Calculated properties

Q: What does HSE06 give for Nd3Au3As4 (I-43d) (remark: 4f levels left out)?
A: The calculated smallest valence-to-conduction band separation at the same k-point is 1.29 eV and the calculated band-gap energy (incl. SOC) is 1.13 eV.

Task: estimate the HSE06 result for tetragonal GeMg3Se4 (No. 129).
Answer: calculated smallest valence-to-conduction band separation at the same k-point 0.88 eV

Task: estimate the r2SCAN+U result for monoclinic F6Li3U (No. 11).
Answer: calculated smallest valence-to-conduction band separation at the same k-point 2.22 eV

Task: estimate the HSE06 result for monoclinic FeS4Tl3 (No. 5).
Answer: calculated smallest valence-to-conduction band separation at the same k-point 1.84 eV

Task: estimate the r2SCAN0 result for cubic La2W3O12 (lanthanum(III) tungstate) (No. 230).
Answer: calculated smallest valence-to-conduction band separation at the same k-point 7.47 eV, mass density 4.58 g cm⁻³ and formation energy ΔE_cp relative to the most competing phases 75 meV atom⁻¹
When La2W3O12 (C2/c) is measured, the density is 6570 kg/m³, or 6.57 g/cm³.

Q: What does HSE06 give for Zn4Ga2Te5 (I41/amd)?
A: The calculated smallest valence-to-conduction band separation at the same k-point is 0.63 eV and the calculated band-gap energy (incl. SOC) is 0.60 eV.

Q: What does r2SCAN give for monoclinic AsLi5O5 (No. 12)?
A: The calculated smallest valence-to-conduction band separation at the same k-point is 3.82 eV.

Task: estimate the HSE06 result for orthorhombic ZnSiAs2 (zinc silicon arsenide) (No. 26).
Answer: calculated smallest valence-to-conduction band separation at the same k-point 0.98 eV
When ZnSiAs2 (I-42d) is measured, the smallest direct gap is 2.13 eV (300 K, A transition, electroreflectance).

Q: What does HSE06 give for orthorhombic Pb2S2SeSr (No. 71)?
A: The calculated smallest valence-to-conduction band separation at the same k-point is 2.11 eV.

Q: What does HSE06 give for BeGeP2 (Pmma)?
A: The calculated smallest valence-to-conduction band separation at the same k-point is 0.23 eV.

Task: estimate the HSE06 result for trigonal AuScTe2 (No. 164).
Answer: calculated smallest valence-to-conduction band separation at the same k-point 1.05 eV

Task: estimate the r2SCANh result for rhombohedral GeTe (germanium monotelluride) (No. 166).
Answer: calculated smallest valence-to-conduction band separation at the same k-point 0.74 eV and mass density 5.42 g cm⁻³
Experimentally, GeTe (rhombohedral, R3m) has a density of 6.18 g/cm³ (300 K).

Q: What does HSE06 give for orthorhombic Sb2Te3 (antimony(III) telluride) (No. 62)?
A: The calculated smallest valence-to-conduction band separation at the same k-point is 0.72 eV.

Task: estimate the HSE06 result for HgCd3InTe5I (R3c).
Answer: calculated smallest valence-to-conduction band separation at the same k-point 1.38 eV, calculated band-gap energy (incl. SOC) 1.09 eV, mass density 5.84 g cm⁻³ and formation energy ΔE_cp relative to the most competing phases 90 meV atom⁻¹

Task: estimate the r2SCAN+rVV10 result for trigonal Lu2O2Se (lutetium oxyselenide) (No. 164).
Answer: calculated smallest valence-to-conduction band separation at the same k-point 2.56 eV

Task: estimate the HSE06 result for Ba6Sr3Pb3Cu6Sn6Sb2S32 (P1).
Answer: calculated smallest valence-to-conduction band separation at the same k-point 2.18 eV, mass density 4.51 g cm⁻³ and formation energy ΔE_cp relative to the most competing phases 17 meV atom⁻¹

Q: What does HSE06 give for NaLiYScSeS3 (R3m)?
A: The calculated smallest valence-to-conduction band separation at the same k-point is 3.26 eV.

Task: estimate the HSE06 result for Tl5SrTiTaSe8 (P2).
Answer: calculated smallest valence-to-conduction band separation at the same k-point 2.50 eV and calculated band-gap energy (incl. SOC) 2.30 eV

Q: What does HSE06+D3 give for CuAu-ordered Ga2SbAs (P-4m2)?
A: The calculated smallest valence-to-conduction band separation at the same k-point is 0.77 eV, the calculated band-gap energy (incl. SOC) is 0.57 eV, the mass density is 5.63 g cm⁻³ and the formation energy ΔE_cp relative to the most competing phases is 36 meV atom⁻¹.
As measured, GaAs0.5Sb0.5 (alloy, F-43m) has a band gap of 0.81 eV.

Task: estimate the HSE06 result for rhombohedral HfMo2O8 (hafnium molybdate) (No. 148).
Answer: calculated smallest valence-to-conduction band separation at the same k-point 5.34 eV

Q: What does r2SCAN+rVV10 give for tetragonal AsCuKNaSe4 (No. 82)?
A: The calculated smallest valence-to-conduction band separation at the same k-point is 1.16 eV.

Q: What does HSE06 give for trigonal As3S4Si3W2 (No. 149)?
A: The calculated smallest valence-to-conduction band separation at the same k-point is 2.31 eV.

Q: What does HSE06 give for BaSiO3 (P63/mmc)?
A: The calculated smallest valence-to-conduction band separation at the same k-point is 6.98 eV.

Q: What does HSE06 give for PdPtTeSe (P42212)?
A: The calculated smallest valence-to-conduction band separation at the same k-point is 0.71 eV, the mass density is 9.51 g cm⁻³ and the formation energy ΔE_cp relative to the most competing phases is 62 meV atom⁻¹.

Q: What does HSEsol give for trigonal ClCuPb4Se4 (No. 156)?
A: The calculated smallest valence-to-conduction band separation at the same k-point is 1.02 eV, the mass density is 7.71 g cm⁻³ and the formation energy ΔE_cp relative to the most competing phases is 31 meV atom⁻¹.

Q: What does HSE06+D3 give for W2SeS3 (P-6m2)?
A: The calculated smallest valence-to-conduction band separation at the same k-point is 1.71 eV, the calculated band-gap energy (incl. SOC) is 1.20 eV, the mass density is 8.70 g cm⁻³ and the formation energy ΔE_cp relative to the most competing phases is 9 meV atom⁻¹.

Q: What does r2SCAN give for MgHfF6 (Fm-3m)?
A: The calculated smallest valence-to-conduction band separation at the same k-point is 8.37 eV.

Task: estimate the HSE06 result for orthorhombic HfSe4Sn2 (No. 55).
Answer: calculated smallest valence-to-conduction band separation at the same k-point 1.29 eV

Q: What does HSE06 give for Cs2CaSnCl6 (P4)?
A: The calculated smallest valence-to-conduction band separation at the same k-point is 3.40 eV and the calculated band-gap energy (incl. SOC) is 3.28 eV.

Q: What does HSE06 give for rutile (titania)?
A: The calculated smallest valence-to-conduction band separation at the same k-point is 3.44 eV, the mass density is 4.29 g cm⁻³ and the formation energy ΔE_cp relative to the most competing phases is 31 meV atom⁻¹.
In experiments on TiO2 (P42/mnm), the smallest direct gap is 3.2 eV (rutile) and the density is 4.2 g/cm³ (rutile, 293 K).

Q: What does HSE06+D3 give for SrCu2O4 (Fmmm)?
A: The calculated smallest valence-to-conduction band separation at the same k-point is 2.88 eV, the calculated band-gap energy (incl. SOC) is 2.44 eV, the mass density is 4.91 g cm⁻³ and the formation energy ΔE_cp relative to the most competing phases is 41 meV atom⁻¹.

Task: estimate the r2SCANh result for wurtzite lithium fluoride (No. 186).
Answer: calculated smallest valence-to-conduction band separation at the same k-point 9.68 eV, mass density 2.21 g cm⁻³ and formation energy ΔE_cp relative to the most competing phases 32 meV atom⁻¹
In experiments on LiF (Fm-3m), the band gap is 13.7 eV (single crystal, optical absorption). In experiments on LiF (cubic, Fm-3m), the density is 2.64 g/cm³ (298 K).